First-principles data

ordered W0.5Mo0.5Te2 (space group #12), isolated sheet, 1 layer; GGA-PBEsol (remark: doubtful: it includes the strain energy of another functional's geometry); formation energy: -0.1 eV/atom
(101) PdPb2 surface (space group #140), 4.5 Å film; GGA-PBE; density of states within about 0.2 eV of the Fermi level: 0.512 states/eV per atom